{"formula": "Al2IrMg4Pt", "sg": "P-6m2, hexagonal", "case": "Pd_Pt, 1 of 4 replaced", "xc": "PBEsol", "substitution energy [eV]": 0.78}
{"formula": "BrCuI3In", "sg": "P1, triclinic", "case": "Cd_In, 1 of 5 replaced", "xc": "HSE06", "remark": "doubtful: it includes the strain energy of another functional's geometry", "substitution energy [eV]": 1.27}
{"formula": "B11 AuTi", "case": "Co_Ti, 1 of 16 replaced", "xc": "r2SCAN", "substitution energy [eV]": 1.58}
{"formula": "RbSSe2Sn", "sg": "P-1, triclinic", "case": "Cl_Se (5-fold site), 1 of 12 replaced", "xc": "PBEsol+D3(BJ)", "remark": "doubtful: it includes the strain energy of another functional's geometry", "substitution energy [eV]": -0.49}
{"formula": "Au4In5Sn3", "sg": "Cm, monoclinic", "case": "Ga_In (site 3 of 5), 1 of 15 replaced", "xc": "PET-MAD-S 1.6 (machine-learned potential)", "substitution energy [eV]": 0.20}
{"formula": "zinc telluride (ZnTe)", "sg": "F-43m, cubic", "case": "Sc_Zn, 1 of 16 replaced", "xc": "WC", "remark": "doubtful: it includes the strain energy of another functional's geometry", "substitution energy [eV]": -0.41}
{"formula": "CuInMg4", "sg": "C2/c, monoclinic", "case": "Li_Mg (13-fold site), 1 of 16 replaced", "xc": "optB88-vdW", "remark": "doubtful: it includes the strain energy of another functional's geometry", "substitution energy [eV]": -0.22}
{"formula": "AlCoCu", "sg": "F-43m, cubic", "case": "Li_Cu, 1 of 16 replaced", "xc": "MACE-MPA-0 (machine-learned potential)", "substitution energy [eV]": 0.68}
{"formula": "GaNi2O4", "sg": "I41/amd, tetragonal", "case": "Co_Ni, 1 of 8 replaced", "xc": "AM05", "remark": "doubtful: it includes the strain energy of another functional's geometry", "substitution energy [eV]": -0.72}
{"formula": "NbO6Pb2Ti", "sg": "P4/mmm, tetragonal", "case": "Zr_Ti, 1 of 4 replaced", "xc": "PET-OMat-S (machine-learned potential)", "substitution energy [eV]": -0.63}
{"formula": "Hf2NbS8Zr", "sg": "P3m1, trigonal", "case": "N_S (site 1 of 8), 1 of 24 replaced", "xc": "HSE06+D3(BJ)", "substitution energy [eV]": 2.06}
{"formula": "La4N2Se3", "sg": "C2/c, monoclinic", "case": "Cl_Se (14-fold site), 1 of 12 replaced", "xc": "r2SCAN", "substitution energy [eV]": 0.00}
{"formula": "IrSrTi", "sg": "P4/nmm, tetragonal", "case": "Zr_Ti, 1 of 8 replaced", "xc": "PBEsol", "substitution energy [eV]": 0.09}
{"formula": "Cu3MoTi4", "sg": "P4/mmm, tetragonal", "case": "Nb_Mo, 1 of 4 replaced", "xc": "PET-OMat-S (machine-learned potential)", "substitution energy [eV]": 0.56}
{"formula": "PtSSe", "case": "Br_Se in a sheet, 1 of 12 replaced", "xc": "mBEEF", "remark": "doubtful: it includes the strain energy of another functional's geometry", "substitution energy [eV]": 1.37}
{"formula": "Ca2Mg3Zn", "sg": "R-3m, rhombohedral", "case": "In_Zn, 1 of 4 replaced", "xc": "HSE06", "substitution energy [eV]": -0.66}